Calculated properties

orthorhombic Cu<sub>2</sub>GeS<sub>3</sub> in Imm2 (at 300 K) was studied in DFT (r2SCAN), where its phonon thermal conductivity equals 7.1 W m-1 K-1, its κ<sub>lat</sub> without phonon-isotope scattering equals 7.1 W m-1 K-1, its κ<sub>L</sub> at 100 nm grain size equals 3.3 W m-1 K-1, its phononic thermal diffusivity equals 3.4 mm²/s, its volumetric heat capacity at constant volume equals 2.05 MJ/(m³ K) and its heat-capacity-weighted anharmonic linewidth-to-frequency ratio in percent equals 3.1. Experiment gives Cu2GeS3 (high-temperature modification, F-43m) a thermal conductivity of 1.2 W/(m K) (sample with excess S).
monoclinic SnHgCu<sub>2</sub>TeSe<sub>3</sub> in Cm (at 300 K) was studied in r2SCAN+rVV10, where its phonon thermal conductivity equals 1.7 W m-1 K-1, its κ<sub>lat</sub> without phonon-isotope scattering equals 1.7 W m-1 K-1, its κ<sub>L</sub> at 100 nm grain size equals 1.0 W m-1 K-1, its phononic thermal diffusivity equals 1.1 mm²/s, its volumetric heat capacity at constant volume equals 1.56 MJ/(m³ K) and its heat-capacity-weighted anharmonic linewidth-to-frequency ratio in percent equals 4.3.
Sm2O2Se in P-3m1 (at 600 K) was studied in DFT (r2SCAN), where its lattice thermal conductivity (κ<sub>l</sub>) along [100] equals 7.2 W m-1 K-1, its b-direction phonon thermal conductivity k<sub>ph</sub> equals 7.2 W m-1 K-1 and its κ<sub>L</sub>,c equals 4.7 W m-1 K-1.
Within r2SCAN+rVV10, ZrSiTe4 in Cmc21 (at 600 K) is found to have a phonon thermal conductivity of 2.1 W m-1 K-1, a κ<sub>lat</sub> without phonon-isotope scattering of 2.1 W m-1 K-1, a κ<sub>L</sub> at 100 nm grain size of 1.5 W m-1 K-1, a phononic thermal diffusivity of 1.5 mm²/s, a volumetric heat capacity at constant volume of 1.40 MJ/(m³ K) and a heat-capacity-weighted anharmonic linewidth-to-frequency ratio in percent of 2.8.